{"compound": "BaSrHfSnO6", "space_group": "No. 47", "system": "ε_[010] = -1.6%, uniaxial", "method": "DFT-LDA", "effective mass of electrons [m_0]": 0.35}
{"compound": "ScGe2SbS5", "space_group": "No. 156", "method": "DFT-LDA", "effective mass of electrons [m_0]": 0.78}
{"compound": "titanium orthosilicate (TiSiO4)", "space_group": "No. 65", "method": "DFT (PBEsol)", "effective mass of electrons [m_0]": 0.81}
{"compound": "ordered Sn0.25Ge0.25Si0.5O2", "space_group": "No. 71", "system": "+1.5% [001]/[100] shear strain", "method": "DFT (PBE)", "effective mass of electrons [m_0]": 0.27}
{"compound": "CsPbCl2Br", "space_group": "No. 123", "system": "uniaxially strained by -3% along [100], zero transverse strain", "method": "revPBE", "effective mass of electrons [m_0]": 0.21}
{"compound": "PbTiCSe", "space_group": "No. 160", "method": "rev-vdW-DF2", "remark": "doubtful", "effective mass of electrons [m_0]": 1.95}
{"compound": "KLaZr2O6", "space_group": "No. 121", "system": "+2.4% (001) biaxial strain, out-of-plane dimension fixed", "method": "r2SCAN meta-GGA", "effective mass of electrons [m_0]": 1.48}
{"compound": "Ga4Al2PAs5", "space_group": "P3m1", "method": "DFT (PBEsol)", "effective mass of electrons [m_0]": 0.12}
{"compound": "ilmenite CdSnO3", "space_group": "R-3", "system": "+2.4% uniaxial strain along [0001]", "method": "DFT (PBEsol)", "effective mass of electrons [m_0]": 0.16}
{"compound": "Sc2Ge2Te5", "space_group": "No. 164", "method": "rev-vdW-DF2", "effective mass of electrons [m_0]": 0.50}
{"compound": "In3GaSe4", "space_group": "Pm", "method": "PBE+D3(BJ)", "remark": "doubtful: the gap is so narrow that the bands may be inverted", "effective mass of electrons [m_0]": 0.07}
{"compound": "W2TeO9", "space_group": "No. 65", "system": "+3% [100]/[001] shear strain", "method": "DFT-LDA", "remark": "doubtful", "effective mass of electrons [m_0]": 0.24}
{"compound": "TlGaSeTe", "space_group": "No. 160", "method": "r²SCAN+D3(BJ)", "remark": "doubtful: the gap is so narrow that the bands may be inverted", "effective mass of electrons [m_0]": 0.06}
{"compound": "CdZnSiO4", "space_group": "Imma", "method": "WC", "effective mass of electrons [m_0]": 0.24}
{"compound": "MgCd4ZnS6", "space_group": "P3m1", "system": "+1.2% biaxial strain in the (10-10) plane", "method": "DFT (PBEsol)", "effective mass of electrons [m_0]": 0.15}
{"compound": "wurtzite aluminum arsenide", "space_group": "No. 186", "experimental value": "AlAs (zincblende, F-43m): electron mass = 0.35 m_e (300 K)", "method": "DFT (PBE)", "remark": "doubtful", "effective mass of electrons [m_0]": 0.32}
{"compound": "HfZrSn2Se8", "space_group": "C2", "system": "-3% biaxial strain in the (010) plane", "method": "DFT (PBE)", "effective mass of electrons [m_0]": 0.57}
{"compound": "Ba3In2O3Se3", "space_group": "Imm2", "method": "r2SCAN meta-GGA", "effective mass of electrons [m_0]": 0.41}
{"compound": "SnGe3SeTe3", "space_group": "Cm", "method": "DFT (PBE)", "remark": "doubtful: the gap is so narrow that the bands may be inverted", "effective mass of electrons [m_0]": 0.21}
{"compound": "Tl2LiBiCl6", "space_group": "No. 123", "method": "revPBE", "effective mass of electrons [m_0]": 0.20}
{"compound": "HfTi3O8", "space_group": "Pmmm", "method": "LAK", "remark": "doubtful", "effective mass of electrons [m_0]": 0.94}
{"compound": "In2GaP3", "space_group": "No. 8", "system": "-1.5% (001) biaxial strain, out-of-plane dimension fixed", "method": "GLLB-SC", "effective mass of electrons [m_0]": 0.13}
{"compound": "InScO3", "space_group": "C2/m", "method": "r2SCAN meta-GGA", "effective mass of electrons [m_0]": 0.43}
{"compound": "MgZnSe2", "space_group": "P3m1", "method": "PBEsol+U", "effective mass of electrons [m_0]": 0.13}